First-principles data

Hf2TcIn (space group P4/mmm); r²SCAN; shear modulus: 73 GPa; Young's modulus: 187 GPa
sodium chloride (100)/thulium oxyiodide (001) junction; r²SCAN+rVV10; work of separation: 0.251 J/m²; shortest distance across: 3.40 Å; interface dipole: 0.153 eV
cubic strontium zirconate (100)/tellurium dioxide (101); r²SCAN+rVV10 with HSE06 band edges; valence offset (film less substrate): 0.0521 eV; conduction offset (film less substrate): 0.776 eV
actinium oxide (0001)/zinc selenide (111)B, coincidence cell 2; r²SCAN+rVV10 with HSE06 band edges; valence offset (film less substrate): -0.603 eV; conduction offset (film less substrate): 1.94 eV
PtCoO₂(0001)/beryllium aluminate (010) interface; r²SCAN+rVV10 with HSE06 band edges (remark: this method failed a lab check: a barrier's change between two metals on one substrate); electron barrier: 4.91 eV; hole barrier: 3.49 eV
tantalum diantimonide (201̄)/LaMg(100) junction; r²SCAN+rVV10; work of separation: 2.19 J/m²; shortest distance across: 3.03 Å; contact potential: 2.42 eV
platinum manganese (101)/AlInN₂(010) [wurtzite (10-10)] junction; r²SCAN+rVV10; shortest distance across: 2.00 Å; interface dipole: 0.577 eV
Co₂MnGe(110)/AlGaAs₂(100) [zincblende (110)] interface; r²SCAN+rVV10 with HSE06 band edges (remark: this method failed a lab check: a barrier's change between two metals on one substrate); electron barrier: 0.475 eV; hole barrier: 1.28 eV